Calculated properties

Within LAK with a full core hole on r2SCAN geometries, an O atom (neighbours Ga at 1.85 Å (which has 4 O), Zn at 2.06 Å (5 O), In at 2.18 Å (5 O); 1.74 Å from the defect) at an O vacancy (charge +2; the missing O was bonded to 2 In and 2 Zn; nearest metals In at 2.0 Å, Zn at 2.5 Å, In at 2.6 Å, Zn at 3.1 Å and Zn at 3.3 Å) in amorphous InGaZnO4 with a low mass density of 5.53 g cm⁻³ (remark: such values missed their lab check; a learned potential made the glass; includes a lasting rearrangement of the glass) is found to have a shift of the onset of the O K-edge absorption (relative to the same atom without the defect) of -0.54 eV and a shift of the centroid of the O K-edge absorption (relative to the same atom without the defect) of -0.27 eV.
Within LAK with a full core hole on r2SCAN geometries, an O atom (of a hydroxyl; neighbours In at 2.19 Å (which has 5 O), In at 2.21 Å (6 O); H at 0.972 Å; 0.97 Å from the defect) at interstitial H (charge +1; as a hydroxyl; nearest metals In at 2.4 Å, In at 2.6 Å, Ga at 2.8 Å, In at 2.8 Å and In at 3.0 Å) in a-InGaO (In:Ga = 3:1) (remark: such values missed their lab check; a learned potential made the glass; includes a lasting rearrangement of the glass) is found to have a shift of the onset of the O K-edge absorption (relative to the same atom without the defect) of 2.19 eV and a shift of the centroid of the O K-edge absorption (relative to the same atom without the defect) of 0.76 eV.
Within LAK with a full core hole on r2SCAN geometries, an O atom (neighbours Ga at 1.93 Å (which has 4 O), In at 2.22 Å (6 O), Zn at 2.22 Å (4 O), In at 2.34 Å (6 O); 3.91 Å from the defect) at an O vacancy (charge +2; the missing O was bonded to 1 In and 2 Ga; nearest metals In at 1.9 Å, Ga at 2.5 Å, Ga at 2.6 Å, Ga at 3.0 Å and Ga at 3.3 Å) in amorphous In-Ga-Zn oxide (In:Ga:Zn = 2:3:1) (remark: such values missed their lab check; a learned potential made the glass) is found to have a shift of the onset of the O K-edge absorption (relative to the same atom without the defect) of 0.95 eV and a shift of the centroid of the O K-edge absorption (relative to the same atom without the defect) of -0.39 eV.
An O atom (neighbours Ga at 1.84 Å (which has 4 O), Zn at 1.93 Å (4 O), In at 2.21 Å (6 O); 3.0 Å from the defect) at an O vacancy (charge +2; the missing O was bonded to 1 Ga and 3 Zn; nearest metals Zn at 2.0 Å, Zn at 2.0 Å, Ga at 2.2 Å, Zn at 2.8 Å and Ga at 3.0 Å) in amorphous In-Ga-Zn oxide (In:Ga:Zn = 1:3:6) was studied in r2SCAN with half a core hole (remark: such values missed their lab check; a learned potential made the glass; includes a lasting rearrangement of the glass), where its shift of the onset of the O K-edge absorption (relative to the same atom without the defect) equals -1.28 eV and its shift of the centroid of the O K-edge absorption (relative to the same atom without the defect) equals -0.39 eV.
Within r2SCAN with half a core hole, an O atom (of a hydroxyl; neighbours Ga at 1.90 Å (which has 4 O), Zn at 2.00 Å (5 O); H at 1.000 Å; 1.0 Å from the defect) at interstitial H (charge +1; as a hydroxyl; nearest metals Ga at 2.2 Å, Ga at 2.4 Å, Zn at 2.5 Å, In at 3.0 Å and In at 3.0 Å) in amorphous mixed oxide of indium, gallium and zinc in the atomic proportions 3:2:1 (remark: such values missed their lab check; a learned potential made the glass) is found to have a shift of the onset of the O K-edge absorption (relative to the same atom without the defect) of 1.97 eV and a shift of the centroid of the O K-edge absorption (relative to the same atom without the defect) of 1.58 eV.
An O atom (neighbours Ga at 1.85 Å (which has 4 O), Zn at 1.91 Å (4 O), Zn at 1.98 Å (3 O); 2.44 Å from the defect) at an O vacancy (charge 0; the missing O was bonded to 1 Ga and 3 Zn; nearest metals Zn at 1.3 Å, Zn at 1.6 Å, Zn at 1.8 Å, Ga at 2.3 Å and Zn at 3.3 Å) in a-GaZnO (Ga:Zn = 1:5) was studied in r2SCAN with a full core hole (remark: such values missed their lab check; a learned potential made the glass), where its shift of the onset of the O K-edge absorption (relative to the same atom without the defect) equals -0.33 eV and its shift of the centroid of the O K-edge absorption (relative to the same atom without the defect) equals 0.06 eV.